DFT results

Task: estimate the harmonic transition-state theory on RPBE//rev-vdW-DF2 result for the reaction CH3CH2I* → CH2CH2I* + H* on Rh(111) precovered with 1.9 acac per nm² (1.57 nm² cell, acac: acetylacetonate) (remark: any barrier to entering the layer is left out).
Answer: log10 of the probability of reaction per impinging gas molecule at 300 °C, provided the layer does not block it -16.2

Q: What does rev-vdW-DF2 give for the reaction EtCpH* → (EtCp)* + H* on Ni/Si-terminated NiSi(111) precovered with 1.9 (EtCp) per nm² (1.54 nm² cell, EtCpH: 1-ethylcyclopentadiene) (remark: not checked against measurements)?
A: The reaction energy with each species adsorbed separately is -0.58 eV.